Task: estimate the revPBE+D3(BJ) result for the trigonal InGaAlAs$_{3}$(11$\bar{2}$0) surface (space group P3m1) (film thickness 8.3 Å).
Answer: electron affinity 3.8 eV

Q: What does rev-vdW-DF2 give for Pb4TeS3 (space group Pm-3m) (remark: doubtful: the cell and its end members may not have kept one structure)?
A: The energy of mixing from PbS and PbTe in the Fm-3m structure is 72.04 meV/atom.

Task: estimate the GGA-PBEsol result for a neutral vanadium antisite on the Nb site (site 1 of 2) in monoclinic TaNb$_{3}$V$_{2}$C$_{6}$ (space group C2/m) (36-site supercell).
Answer: density of states within about 0.4 eV of the Fermi level 0.434 states/eV per atom

Q: What does DFT-LDA give for the neutral Te vacancy (site 1 of 3) in a sheet of PtSeTe (36-site supercell)?
A: The work function is 5.3 eV.

Task: estimate the SevenNet-l3i5 (machine-learned potential) result for hexagonal Y$_{4}$As$_{2}$S$_{3}$ (space group P$\bar{6}$m2).
Answer: bulk modulus 69 GPa

Q: What does GGA-PBEsol give for the monoclinic Ni$_{2}$Cu$_{3}$Al$_{5}$(010) surface (space group Cm) (film thickness 8.0 Å) (remark: doubtful)?
A: The density of states within about 0.2 eV of the Fermi level is 0.441 states/eV per atom.

Task: estimate the GGA-PBEsol result for a neutral O interstitial in rhombohedral ZnGeN$_{2}$ (space group R3m) ((0001) biaxial strain ε = -0.8% (indexed on the ordered crystal's axes), 28 atoms per cell).
Answer: largest shift of a host atom 0.566 Å

Task: estimate the revTPSS result for the (110) surface of MgO (space group Fm-3m) (6.0 Å film).
Answer: ionization energy 4.7 eV
Measurements on MgO (Fm-3m) find an ionisation energy of 9.1 eV (UPS).

Q: What does GGA-PBE give for a 2D sheet of Ga$_{3}$Te$_{2}$Se?
A: The mean distance to the nearest neighbour is 2.544 Å, the height between the outermost atoms is 5.324 Å, the lattice constant a is 4.040 Å, the lattice constant b is 23.47 Å, the mean distance from Te to its 3 nearest neighbours is 2.694 Å and the mean distance from Se to its 3 nearest neighbours is 2.532 Å.

Task: estimate the SevenNet-0 (machine-learned potential) result for the neutral Y vacancy in monoclinic YSc$_{2}$InN$_{4}$ (space group P2/m) (supercell size: 32 atoms, reference: pure elements).
Answer: defect formation energy 6.5 eV

Q: What does r2SCAN meta-GGA give for the neutral As vacancy (site 3 of 4) in monoclinic In$_{5}$NAs$_{4}$ (space group Cm) (supercell size: 30 atoms, reference: pure elements)?
A: The defect formation energy is 2.3 eV.

Q: What does PW91 give for a S atom occupying an O lattice site in orthorhombic CsO (space group Immm) (1 out of 16) (remark: doubtful: it includes the strain energy of another functional's geometry)?
A: The substitution energy is 0.1 eV.

Task: estimate the r²SCAN+rVV10 result for an As atom occupying a Ge lattice site in 2H-SiGe (25% As substitution) (remark: doubtful).
Answer: net spin moment of the cell 0.109 μB and largest spin moment on one atom 0.020 μB

Task: estimate the GGA-PBEsol result for a sheet of B8C4Te3Se (remark: doubtful: the cell and its end members may not have kept one structure).
Answer: energy of mixing from B2CTe and B2CSe as such sheets 8.933 meV/atom

Q: What does GGA-PBE give for an Au atom occupying a Cu lattice site (site 1 of 3) in orthorhombic AgCu$_{5}$Sn$_{2}$ (space group Amm2) (20% Au substitution)?
A: The density of states within about 0.4 eV of the Fermi level is 0.267 states/eV per atom.

Task: estimate the GGA-PBE result for Na2AgAuTeSe (space group Pmm2).
Answer: calculated band gap 0.0 eV

Task: estimate the r2SCAN meta-GGA result for Pd2GeSi (space group Pmc21).
Answer: density of states within about 0.4 eV of the Fermi level 0.261 states/eV per atom

Task: estimate the GGA-PBE result for orthorhombic SnSi$_{4}$C$_{5}$ (space group Imm2).
Answer: hole mass (harmonic mean over directions) 0.594 m_e

Task: estimate the PET-OMAD-S (machine-learned potential) result for the rhombohedral YCoO$_{3}$(11$\bar{2}$0) surface (space group R$\bar{3}$c) (film thickness 5.3 Å).
Answer: surface energy 1.2 J/m2

Q: What does GGA-PBE give for cubic Ge$_{5}$C$_{3}$ (space group P$\bar{4}$3m)?
A: The volume is 15 Å³/atom.

Task: estimate the PET-OMAD-S (machine-learned potential) result for tetragonal CaIn$_{2}$Si$_{2}$ (space group P4mm).
Answer: energy of formation 0.1 eV/atom

Task: estimate the GGA-PBEsol result for a neutral Si antisite on the Ge site (site 6 of 6) in trigonal Ge$_{3}$Si (space group P3m1) (Si-rich limit, 32-atom supercell).
Answer: defect formation energy 0.1 eV

Q: What does DFT-LDA give for a 2D sheet of hexagonal WSeTe (space group P6$_{3}$mc) (2L) (remark: doubtful)?
A: The electron affinity is 3.4 eV.

Task: estimate the GGA-PBEsol result for the rhombohedral Y$_{2}$CSe(11$\bar{2}$0) surface (space group R$\bar{3}$m) (film thickness 3.7 Å).
Answer: ionization energy 3.4 eV